Computed values

crystal & symmetry & system & functional & net magnetization [μB per atom] \\
\hline
CoCu$_{7}$ & P2$_{1}$/m, No. 11 & (010) surface, 6.2 Å thick layer & DFT (PBEsol) & 0.18 \\